DFT results

Compound, Space group, Case, Method, DOS near EF (about ±0.4 eV) [states/eV per atom]
ZrTi2N3, P-3m1, "point defect V_Zr^{×}, 48-atom cell", GAM, 0.394
Hf3WAl8, R3m, "point defect Pb_Al (site 2 of 4), 1 in 32", TASK, 0.438